First-principles data

According to DFT-r2SCAN, CoWGe (P-62m, no. 189) (spin-unpolarized) has a theoretical band gap of 0.0 eV.
At the rev-vdW-DF2 level, scacchite (MnCl2) (R-3m) (remark: not the ground state) shows a mean electron effective mass of 1.49 electron masses.
According to rigid-ion Morse (force field), cubic perovskite TiCaO3 (at 6 GPa) has a lowest optical phonon at the zone centre (negative if imaginary) of 150.8 cm⁻¹.
At the DFT-r2SCAN level, SnSi5C6 (P3m1, no. 156) (ε_biax = -1.5% in the (10-10) plane) shows a lattice constant c of 15.36 Å, a density of 4.183 g/cm³, a mean distance to the nearest neighbour of 1.876 Å, a shortest distance from Si to its first shell of neighbours of 1.819 Å, a longest distance from Si to its first shell of neighbours of 1.925 Å and a strain normal to the (10-10) plane of 0.546 %.